Calculated properties

Si (space group Fd-3m), ordered alloy with Ti on 1 of 16 Si sites, neutral Si15Ti cell of symmetry F-43m, in tension along [111], other stresses relaxed by DFT (r2SCAN) => shortest interatomic distance d(Si–Si) at the highest stress for pairs that were neighbours before straining 2.33 angstrom, maximum Si-Si distance at maximum stress among pairs that are neighbors at zero strain 2.88 angstrom, d_min(Si–Ti) at peak stress (neighbor pairs of the unstrained lattice) 2.54 angstrom, maximum Si–Ti bond length at peak stress (bonds as defined in the unstrained crystal) 2.71 angstrom